Computed values

HfRhPtZn (I-4m2), neutral Zn vacancy, 32-atom cell by r2SCAN meta-GGA => DOS within ~0.4 eV of EF 0.312 states/eV per atom
SrCaCoMoO6 (I-4) by r2SCAN meta-GGA => DOS within ~0.4 eV of EF 0.181 states/eV per atom, largest local magnetic moment (spin contribution) 2.673 Bohr magnetons
VSn4S5Se5 (P3m1), neutral lithium interstitial (Li_i), 45-atom cell by BEEF-vdW => DOS within ~0.4 eV of EF 0.317 states/eV per atom, spin polarisation in the vicinity of the Fermi level 48.50 %
Pt2Al3 (P-3m1) by PBEsol+SOC => DOS within ~0.4 eV of EF 0.185 states/eV per atom
LiMoOsAl (F-43m), neutral molybdenum on the osmium site (Mo_Os), 32-atom cell by revTPSS => DOS within ~0.4 eV of EF 0.376 states/eV per atom
HfTiPd2Cu2Al2 (P-4m2) by SCAN+rVV10 => DOS within ~0.4 eV of EF 0.407 states/eV per atom
L12 TaRh3, vanadium dopant on a tantalum site, 1 in 8 by optB88-vdW => DOS within ~0.4 eV of EF 0.651 states/eV per atom
211 MAX phase Nb2AlC, antimony dopant on an aluminum site (Sb_Al), 1 in 8 by HSE06 hybrid DFT => DOS within ~0.4 eV of EF 0.300 states/eV per atom